[DFT-r2SCAN] HoCu2In (space group Fm-3m), (110) surface, 4.6 Å film: electron work function = 3.10 eV
[DFT-PBEsol] cubic intermetallic VW (space group Fd-3m, cubic), (111) facet, 14.1 Å slab: electron work function = 3.93 eV
[DFT (LDA)] tetragonal intermetallic YTiIr2Al (space group I-4m2, tetragonal), (100) facet, 6.0 Å slab: electron work function = 3.57 eV
[HISS] orthorhombic NbCoP (niobium cobalt phosphide) (space group Pnma, orthorhombic), (010) facet, 3.6 Å slab: electron work function = 4.55 eV
[DFT-PBEsol] trigonal Eu2O2S (space group P-3m1, trigonal), (11-20) facet, 7.7 Å slab: electron work function = 4.17 eV
[HSE03] Ru3RhPt2 (space group P3m1), (11-20) surface, 5.4 Å film: electron work function = 4.86 eV
[DFT-HSE06] hexagonal Hf2AlB6 (hafnium aluminum boride) (space group P6/mmm, hexagonal), (10-10) facet, 18.5 Å slab: electron work function = 4.40 eV
[DFT-PBEsol] LaRuSi2 (space group P21/m), (010) surface, 10.2 Å film: electron work function = 3.74 eV
[DFT-HSE06] LaPtGa2, (001) film, about 9 Å thick (on the ordered crystal's own axes), with In for the outermost Ga: electron work function = 4.25 eV
[DFT-HSE06] intermetallic Ba2MgAu, (110) surface slab, around 8 Å in thickness, indices relative to the ordered structure's axes, outermost Au exchanged for Ag: electron work function = 2.41 eV
[r²SCAN+rVV10] monoclinic intermetallic VMo2 (space group C2/m, monoclinic), (001) facet, 4.4 Å slab: electron work function = 4.62 eV
[DFT-r2SCAN] Sc3Zn4Al2 (space group C2/m), (010) surface, 8.6 Å film: electron work function = 4.26 eV
[vdW-DF-cx] tetragonal intermetallic Y2HfRh2 (space group P4/mbm, tetragonal), (100) facet, 6.9 Å slab: electron work function = 2.69 eV
[TASK] orthorhombic Ti3MoSi4 (titanium molybdenum silicide) (space group Cmc21, orthorhombic), (110) facet, 11.7 Å slab: electron work function = 4.49 eV
[DFT-HSE06] monoclinic intermetallic CaAu3Sn3 (space group P21/m, monoclinic), (110) facet, 8.0 Å slab: electron work function = 3.97 eV
[DFT (LDA)] tetragonal SrIr2Si2 (strontium iridium silicide) (space group I4/mmm, tetragonal), (100) facet, 16.4 Å slab: electron work function = 4.29 eV